First-principles data

formula, system, functional, remark, molecular adsorption energy (negative if bound) [eV]
"amorphous SiO₂ with a methylated surface, used as a model of SiOCH, having 2.8 Si-CH₃ and 1.4 OH per square nanometer", "(3-aminopropyl)triethoxysilane adsorbed, supercell area of 1.45 nm²", rev-vdW-DF2//r2SCAN+rVV10, not checked against measurements; one patch of a glass that a learned potential made; the slab may have a lower form, -1.29